Calculated properties

CdInPS (space group R3m), P vacancy, in the growth that favours it most / r2SCAN+rVV10 with HSE06 band edges (remark: further charges may be stable) / defect formation energy at mid-gap 1.94 eV
Li4P2S6 (space group P-3m1), nitrogen-for-sulfur substitution (N_S), lattice site 6i, frac. coords [0.44, 0.56, 0.75] / r2SCAN with HSE06 band edges / (2+/1+) charge transition level above the VBM 0.04 eV / (2+/1+) charge transition level below the CBM 3.68 eV / (0/1-) charge transition level above the VBM 0.75 eV / (0/1-) charge transition level below the CBM 2.97 eV
Bi3Ba4 (space group I-43d), (110) surface, terminated by half a plane of Ba, with Bi beneath / r2SCAN+rVV10 / average surface stress (f_xx + f_yy)/2 (positive in tension) -0.6 N/m
VAg3Se3S (space group R3m), iron-for-vanadium substitution (Fe_V), at the allowed chemical potentials that minimize its formation energy / r2SCAN+rVV10 with HSE06 band edges / defect formation energy of the 0 charge state for E_F at the valence band edge 1.20 eV / defect formation energy of the -1 charge state for E_F at the valence band edge 1.68 eV / defect formation energy of the -2 charge state for E_F at the valence band edge 2.79 eV
W17O47 (space group P2/m) / DFT (r2SCAN) / magnetic moment 0.00 μB per atom
bixbyite In2O3, silicon-carbon pair (Si_In–C_O) / hybrid DFT (HSE06) (remark: the host may rearrange around C_O–Si_In(+7); C_O–Si_In(+7) may not be converged; C_O(+6) may not be converged) / E_bind (positive means attraction) for (C_O–Si_In)⁷⁺ formed from C_O⁶⁺ + Si_In¹⁺ -0.20 eV
monoclinic TaLaO4, migration of the oxygen vacancy, ion charge: -2, path: the easiest / r2SCAN on a learned potential's paths / E_mig 0.46 eV
V2Te2O9 (space group P21/c), interstitial V, in the growth that favours it most / r2SCAN with HSE06 band edges (remark: further charges may be stable) / defect formation energy of the +5 charge state for E_F at the valence band edge -7.50 eV / defect formation energy of the +4 charge state for E_F at the valence band edge -6.00 eV / defect formation energy of the +3 charge state for E_F at the valence band edge -4.10 eV / defect formation energy of the +2 charge state for E_F at the valence band edge -2.28 eV / defect formation energy of the +1 charge state for E_F at the valence band edge -0.04 eV
AgZn2GaO4 (space group I-42m), Zn on Ag's site / hybrid DFT (HSE06) (remark: further charges may be stable) / (1+/0) charge transition level above the VBM 1.62 eV / (1+/0) charge transition level below the CBM 0.03 eV
WLi4O5 (space group P-1), magnesium-for-lithium substitution (Mg_Li), Wyckoff site 1a, (x, y, z) = (0, 0, 0), atomic chemical potentials minimizing the defect formation energy / r2SCAN with HSE06 band edges (remark: further charges may be stable) / defect formation energy at mid-gap -1.13 eV
AgMg2Ca (space group Cmcm), (010) surface, Ca-terminated, with 2 Mg beneath / DFT (r2SCAN) / Ca surface-atom displacement along the outward normal, referenced to the slab center -0.11 Å
CuBa2O3 (space group Immm), neutral oxygen monovacancy (V_O), Wyckoff position 2d at (0.5, 0, 0.5), in the O-rich limit / DFT (r2SCAN) / E_f (unrelaxed) 2.81 eV / ΔM_tot 0.0 Bohr magnetons
Cr3C2 (space group Cmcm), (001) surface, terminated by half a plane of CrC, with Cr beneath / DFT (r2SCAN) / average surface stress (f_xx + f_yy)/2 (positive in tension) 0.4 N/m
β-Si3N4, vacancy-phosphorus pair (V_Si–P_Si) / DFT (r2SCAN) (remark: the host may rearrange around P_Si–v_Si(-2); P_Si–v_Si can rearrange into a lower defect; v_Si can rearrange into a lower defect) / E_bind (positive means attraction) for (P_Si–V_Si)²⁻ formed from P_Si¹⁺ + V_Si³⁻ 2.28 eV
defect chalcopyrite Al2ZnTe4, antisite tellurium on the aluminum sublattice (Te_Al), 2b site (0, 0, 0.5), under growth conditions most favorable to the defect / r2SCAN+rVV10 with HSE06 band edges (remark: further charges may be stable) / defect formation energy of the +2 charge state for E_F at the valence band edge 0.93 eV / defect formation energy of the +1 charge state for E_F at the valence band edge 0.72 eV / defect formation energy of the 0 charge state for E_F at the valence band edge 1.53 eV / defect formation energy of the -1 charge state for E_F at the valence band edge 2.84 eV / defect formation energy of the -2 charge state for E_F at the valence band edge 4.92 eV / defect formation energy of the -3 charge state for E_F at the valence band edge 6.96 eV
ZrSrSi2O7 (space group P2_1/c), (010) surface, SrZr-terminated, with O beneath / DFT (r2SCAN) / energy of occupied surface states above the valence band maximum 0.61 eV / offset of the empty surface band minimum below the bulk CBM 1.81 eV / average surface stress (f_xx + f_yy)/2 (positive in tension) 0.5 N/m
hexagonal Ga2S3 (space group P6_1), sulfur monovacancy (V_S), Wyckoff position 6a (0.0, 0.35, 0.87) / hybrid DFT (HSE06) (remark: further charges may be stable) / (2+/0) charge transition level above the VBM 1.03 eV / (2+/0) charge transition level below the CBM 1.89 eV
antifluorite Mg2C, (110) surface, terminated by half a plane of Mg2C, with Mg2C beneath, from the bulk band edges / DFT (r2SCAN) / E_vac − E_VBM 3.88 eV
chalcopyrite MgGeAs2, (101) surface, terminated by half a plane of As, with Mg beneath, from the bulk band edges / DFT (r2SCAN) / CBM depth below vacuum 3.44 eV
3C-SiC (space group F-43m), Mg on Si's site, in the growth that favours it most / r2SCAN with HSE06 band edges (remark: further charges may be stable) / defect formation energy at mid-gap 4.01 eV
K3BAs2 (space group C2/c), O on As's site / r2SCAN+rVV10 with HSE06 band edges / zero-phonon transition energy for hole capture by the q = 0 defect 1.71 eV / relaxation energy for hole capture in charge state 0 0.58 eV / average vibrational quantum for hole capture by a center of charge 0 35 meV / classical hole capture barrier (q = 0) 0.54 eV / peak photon energy emitted if hole capture by the 0 charge state is radiative 1.13 eV / PL FWHM (300 K, hole capture, initial charge 0) 0.44 eV
LiNbO3-type TiMgO3, nitrogen-for-oxygen substitution (N_O) / r2SCAN with HSE06 band edges / zero-phonon transition energy for electron capture by the q = 0 defect 2.93 eV / Franck-Condon shift d_FC for capture of an electron by a center of charge 0 1.06 eV / average phonon energy for electron capture in charge state 0 66 meV / Huang–Rhys factor S (lower bound, electron capture, q = 0) 16.1 / classical electron capture barrier for charge state 0 0.82 eV / luminescence band maximum for radiative capture of an electron by the defect with charge 0 1.86 eV
Sr5Ge3 (space group I4/mcm), (112) surface, terminated by half a plane of Sr, with Sr beneath / DFT (r2SCAN) / Sr surface-atom displacement along the outward normal, referenced to the slab center -0.35 Å
cubic Sc2O3, nitrogen-for-oxygen substitution (N_O) / r2SCAN with HSE06 band edges (remark: further charges may be stable) / N_unpaired (q = +3) 2 / N_unpaired (q = +2) 1 / N_unpaired (q = 0) 1 / N_unpaired (q = -1) 0.00
VCrSe4 (space group P2/m) / r2SCAN+rVV10 / theoretical band gap energy E_g of the free-standing monolayer 0.00 eV
Ba2GeS4 (space group Pnma), aluminum-for-germanium substitution (Al_Ge), at the allowed chemical potentials that minimize its formation energy / r2SCAN+rVV10 with HSE06 band edges (remark: The perfect crystal gains by a distortion that a defect or a carrier set off in another calculation, so it is probably unstable at 0 K, and these numbers are for the undistorted form) / defect formation energy at mid-gap -0.14 eV
Ba2OSe (space group Pmn2_1), fluorine-for-selenium substitution (F_Se) / hybrid DFT (HSE06) / (1+/0) charge transition level above the VBM 2.87 eV / (1+/0) charge transition level below the CBM 0.03 eV
Ba3BO3As (space group P6_3/mmc), (11-24) surface, BaO-terminated, with BaBOAs beneath / DFT (r2SCAN) / Ba surface-atom displacement along the outward normal, referenced to the slab center -0.10 Å / O surface-atom displacement along the outward normal, referenced to the slab center 0.11 Å
alpha-Ti4Bi2O11, chlorine-for-oxygen substitution (Cl_O), 8f (0.18, 0.26, 0.72) / r2SCAN with HSE06 band edges / (1+/0) charge transition level above the VBM 3.59 eV / (1+/0) charge transition level below the CBM 0.01 eV
VTi2C2 (space group C2/m), (010) surface, VTi2C2-terminated, with VTi2C2 beneath / DFT (r2SCAN) / average surface stress (f_xx + f_yy)/2 (positive in tension) 2.1 N/m
Ta0.75V1.25O5 (space group C2/c), configurationally random alloy / hybrid DFT (HSE06) / theoretical energy band gap 3.07 eV
OsRbOBr4 (space group C2/m) / hybrid DFT (HSE06) / theoretical band gap energy E_g of the free-standing monolayer 1.19 eV